{"formula": "dissociation of adsorbed N(CH₃)₂ into CH₃NCH₂* and H* on Si-terminated NbSi₂(10-12)", "xc": "RPBE//rev-vdW-DF2", "remark": "not checked against measurements", "reaction energy (each species adsorbed separately) [eV]": 0.38}
{"formula": "Mo(110)-(2×1) with 0.5 ML of O in threefold hollow sites", "case": "F atom (bonded to Mo; F-Mo 1.84 Å; one of 2 alike) of intact adsorbed MoF6, adsorption density 0.89 nm⁻²", "xc": "r²SCAN ΔSCF on r²SCAN+rVV10 geometries", "remark": "not checked against measurements; partly dissociated, with a bond stretched by over 18%; at best metastable, as a reacted form is lower; a bond of the surface opens", "core-level F 1s binding-energy shift (relative to F bonded to Mo in gaseous MoF6, after adding the adsorbate-free surface's work function) [eV]": -4.47, "initial-state part of the F 1s shift (relative to F bonded to Mo in gaseous MoF6, after adding the adsorbate-free surface's work function) [eV]": -1.88, "final-state (screening) part of the F 1s shift (relative to F bonded to Mo in gaseous MoF6, after adding the adsorbate-free surface's work function) [eV]": -2.59}
{"formula": "freestanding Hf₀.₅Zr₀.₅O₂ membrane with (111) faces and 2 cation layers, derived from the polar oIII polymorph (Pca2_1)", "case": "polar c axis, layer-by-layer Hf/Zr ordering, coverage of 4 H₂O on each face with 1 H⁺ relocated from the positive to the negative face, both per 45 Å²", "xc": "r²SCAN+rVV10", "remark": "not checked against measurements", "mean bond length of O bound to 3 cations (at the polarization's negative face) [Å]": 2.13, "mean Bader charge of O bound to 3 cations (at the polarization's negative face) [e]": -1.32, "mean bond length of O bound to 4 cations (at the polarization's negative face) [Å]": 2.16, "mean Bader charge of O bound to 4 cations (at the polarization's negative face) [e]": -1.34, "mean bond length of OH bound to 1 cation (at the polarization's negative face) [Å]": 2.15, "mean Bader charge of OH bound to 1 cation (at the polarization's negative face) [e]": -0.69}
{"formula": "amorphous mixed oxide of indium, gallium and zinc in the atomic proportions 2:1:1", "case": "In atom (bonded to 6 O; 3.13 Å from the defect) at interstitial H (charge +1; as a hydroxyl; nearest metals Ga at 2.5 Å, Zn at 2.6 Å, In at 2.7 Å, Zn at 2.8 Å and In at 3.0 Å)", "xc": "r2SCAN", "remark": "such values missed their lab check, which had only other elements; a learned potential made the glass; includes a lasting rearrangement of the glass", "quadrupole coupling C_Q of ¹¹⁵In [MHz]": 265, "field-gradient asymmetry η": 0.68}
{"formula": "cobalt disilicide", "sg": "Fm-3m", "case": "C1 fluorite lattice, fully relaxed shear along [-1-12] on the (111) plane", "xc": "PBEsol", "remark": "not checked against measurements; in r2SCAN an instability sets in before the peak", "engineering shear strain at the peak stress [%]": 35}
{"formula": "the reaction Mo(NH)Cl* → Mo(HCl)N* on Mo/N-terminated β-Mo2N(001)", "xc": "rev-vdW-DF2", "remark": "a lower path, on which other bonds change too, may exist; a much lower path may exist", "N-H distance in the transition state (breaking bond) [Å]": 4.37, "Cl-H distance in the transition state (forming bond) [Å]": 1.31, "magnitude of the transition state's imaginary frequency (rigid slab) [cm-1]": 27, "net Bader charge on the adsorbate in the transition state [e]": -0.45, "zero-point correction to the forward barrier [eV]": -0.12}
{"formula": "silicon", "case": "substitutional technetium dopant (Tc_Si), charge +1, spin 1, about Td symmetry, nucleus: Si with 4 Si at 2.35 to 2.37 Å, 3.89 Å from the atom with the most spin, mean of 12 alike", "xc": "HSE06", "remark": "not fully relaxed; the isotropic part lacks core polarization", "isotropic ²⁹Si hyperfine coupling a [MHz]": -10.1, "axial ²⁹Si hyperfine coupling b (A∥ = a + 2b) [MHz]": -1.27}
{"formula": "freestanding HfO₂ membrane with (101) faces and 8 cation layers, derived from the polar oIII polymorph (Pca2_1)", "case": "slab at +3% equibiaxial strain, polar axis along [001], coverage of 1 OH⁻ (positive face) and 1 H⁺ (negative face) per 39 Å²", "xc": "HSE06 on r²SCAN+rVV10 geometries", "remark": "not checked against measurements; sensitive to the arrangement of H; the k-mesh can miss a band edge", "ionisation energy (polarization's positive face) [eV]": 7.82, "ionisation energy (polarization's negative face) [eV]": 5.86, "electron affinity (polarization's positive face) [eV]": 3.43, "electron affinity (polarization's negative face) [eV]": 1.47, "theoretical band gap (counting any surface states) [eV]": 4.39}
{"formula": "brookite TiO₂(100) (Pbca, free-standing slab, 6 cation layers)", "case": "indices for (a, b, c) = (9.2, 5.4, 5.1) Å, 1 H₂O(ads) per 28 Å² on each side", "xc": "LDA on r²SCAN+rVV10 geometries", "remark": "the same calculation in r2SCAN+rVV10 missed its lab check", "surface energy (mean of both faces, relative to the crystal and free H2O at 0 K) [J/m2]": 0.24, "energy change from the bare film (per H2O taken up, negative if favorable) [eV]": -1.695}
{"formula": "bond-breaking step that turns adsorbed SiHI₂ into adsorbed SiHI plus iodine adatom on Co/Si-terminated CoSi(100)", "xc": "RPBE//rev-vdW-DF2", "remark": "not checked against measurements; a bond is so stretched that an adsorbate may be little more than its pieces", "reaction energy (each species adsorbed separately) [eV]": -0.08}
{"formula": "HfO₂, tetragonal, S.G. P42/nmc, cation sites 6.25% Al and 6.25% Nb", "case": "-2% biaxial strain relative to the polar phase's (001) plane, lowest-energy orientation for this phase, one Hf₂₈Al₂Nb₂O₆₄ SQS cell", "xc": "r2SCAN", "remark": "the same calculation in r2SCAN+rVV10 missed its lab check; the tetragonal cell is distorted, and is tetragonal only on average", "mean static permittivity (at fixed strain)": 26.4, "static permittivity normal to the film (at fixed strain, with its fourfold axis along the film's normal)": 17.3, "lowest principal static permittivity (at fixed strain)": 17.2, "middle principal static permittivity (at fixed strain)": 28.8, "highest principal static permittivity (at fixed strain)": 33.4}
{"formula": "the gas-phase reaction Ru(C6H6)(cod) → Ru(cod) + C6H6", "case": "cod: 1,5-cyclooctadiene", "xc": "a collision-limit estimate on ωB97M-V//PBE0-D3(BJ)", "remark": "not checked against measurements; unsure, as CCSD(T) disagrees", "log10 of an upper bound on the high-pressure rate constant in s⁻¹ (200 °C)": -8.2, "log10 of an upper bound on the high-pressure rate constant in s⁻¹ (300 °C)": -3.4, "log10 of an upper bound on the high-pressure rate constant in s⁻¹ (400 °C)": -0.1}
{"formula": "one Mo atom on free-standing graphene with a divacancy whose 4 rim atoms each carry one H", "xc": "rev-vdW-DF2 on r²SCAN+rVV10 geometries", "remark": "not checked against measurements; a trap on the path costs more to leave", "barrier to pass through the sheet from where it lands [eV]": 2.22}
{"formula": "Mo(CO)6 adsorbed on bare Cu(111)", "case": "coverage 1.14 per nm², intact", "xc": "r²SCAN+rVV10", "remark": "this method missed its lab check; at best metastable, as a reacted form is lower in r2SCAN+rVV10", "adsorption energy (negative if bound) [eV]": -0.46}
{"formula": "SiCl adlayer on the Co(0001) surface", "case": "0.85 nm² of surface per periodic cell", "xc": "optB88-vdW//rev-vdW-DF2", "remark": "not checked against measurements; at best metastable in rev-vdW-DF2; a forced packing, past saturation", "mean formation energy per adsorbate (11.8 per nm², against SiH4(g), HCl(g) and H2(g)) [eV]": -1.29, "mean formation energy per adsorbate (12.9 per nm², against SiH4(g), HCl(g) and H2(g)) [eV]": -0.86}
{"formula": "cleavage of the Si-Cl bond in SiCl₃-Cl by aqueous F⁻", "case": "microsolvated by 3 extra waters, 1 mol/L etchant, associative route", "xc": "B3LYP-D4/C-PCM", "remark": "this method missed its lab check; rough, as its top isn't a saddle", "Gibbs energy rise at 25 °C (between the two points that set ωB97M-V's barrier) [kJ/mol]": 41.2}